{"compound": "hexagonal potassium hexafluorogermanate", "space_group": "P63mc, no. 186", "method": "r²SCAN", "largest thickness-shear coupling k² [%]": 0.1, "max. e31,f (clamped film) [C/m²]": 0.07, "energy-harvesting figure of merit FOM_max [GPa]": 0.09}
{"compound": "SrAs", "space_group": "P-62m", "method": "r2SCAN+rVV10", "√⟨u²⟩ per Cartesian component for Sr at 0 K [Å]": 0.043, "√⟨u²⟩ per Cartesian component for As at 0 K [Å]": 0.045}
{"compound": "beta-tellurium monoiodide", "space_group": "C2/m, no. 12", "system": "CB electrons", "method": "HSE06 + SOC", "thermopower at 300 K for a doping level of 1e+18 cm⁻³ [μV K⁻¹]": -498, "thermopower at 300 K for a doping level of 1e+19 cm⁻³ [μV K⁻¹]": -300, "thermopower at 300 K for a doping level of 1e+20 cm⁻³ [μV K⁻¹]": -112, "thermopower at 300 K for a doping level of 1e+21 cm⁻³ [μV K⁻¹]": -17}
{"compound": "TiGaSbO6", "space_group": "P42nm, no. 102", "system": "holes in the valence band", "method": "HSE06 + SOC", "thermopower at 600 K for a doping level of 1e+18 cm⁻³ [μV K⁻¹]": 635, "thermopower at 600 K for a doping level of 1e+19 cm⁻³ [μV K⁻¹]": 437, "thermopower at 600 K for a doping level of 1e+20 cm⁻³ [μV K⁻¹]": 244, "thermopower at 600 K for a doping level of 1e+21 cm⁻³ [μV K⁻¹]": 88}
{"compound": "CdZnS2 (cadmium zinc sulfide)", "space_group": "Pmn21, no. 31", "method": "r²SCAN", "frequency of the strongest IR mode [cm-1]": 241, "integrated IR intensity (strongest peak) [km/mol]": 355, "total IR intensity [km/mol]": 1104, "largest ωLO among the polar modes [cm-1]": 337}
{"compound": "ordered Sn0.5Si0.5F3", "space_group": "Fm-3m, no. 225", "system": "holes in the valence band", "method": "r2SCAN + SOC", "thermopower at 600 K for a doping level of 1e+18 cm⁻³ [μV K⁻¹]": 813, "thermopower at 600 K for a doping level of 1e+19 cm⁻³ [μV K⁻¹]": 614, "thermopower at 600 K for a doping level of 1e+20 cm⁻³ [μV K⁻¹]": 416, "thermopower at 600 K for a doping level of 1e+21 cm⁻³ [μV K⁻¹]": 214}
{"compound": "MgZnSn2As4 (magnesium zinc tin arsenide)", "space_group": "I-4, no. 82", "system": "T = 600 K", "method": "r2SCAN+rVV10", "frequency at which the normalised accumulated lattice thermal conductivity reaches 50% [cm-1]": 36, "frequency at which the normalised accumulated lattice thermal conductivity reaches 90% [cm-1]": 86}
{"compound": "BiS", "space_group": "Cm", "method": "r2SCAN+rVV10", "shortest Bi–S bond length [Å]": 2.63}
{"compound": "β-tungsten monoboride", "method": "r²SCAN", "root-mean-square displacement of tungsten atoms along a at 298 K [Å]": 0.047, "rms displacement u_rms of W along [010] at T = 298 K [Å]": 0.044, "298 K rms displacement ⟨u_c²⟩^(1/2) of tungsten atoms [Å]": 0.048, "root-mean-square displacement of boron atoms along a at 298 K [Å]": 0.060, "rms displacement u_rms of B along [010] at T = 298 K [Å]": 0.068, "298 K rms displacement ⟨u_c²⟩^(1/2) of boron atoms [Å]": 0.059}
{"compound": "CaMo2O7", "space_group": "P21", "method": "r²SCAN", "remark": "signs depend on the cell's orientation", "second harmonic generation (SHG) coefficient d16 [pm/V]": -0.37, "second harmonic generation (SHG) coefficient d14 [pm/V]": 0.09, "second harmonic generation (SHG) coefficient d22 [pm/V]": -0.06, "second harmonic generation (SHG) coefficient d23 [pm/V]": 0.03}
{"compound": "SrLaAl3O7 (strontium lanthanum aluminum oxide)", "space_group": "Cmm2, no. 35", "method": "r²SCAN", "largest ωLO among the polar modes [cm-1]": 960}
{"compound": "NiGeS", "space_group": "Pca21, no. 29", "method": "r²SCAN", "volume [Å³/atom]": 15}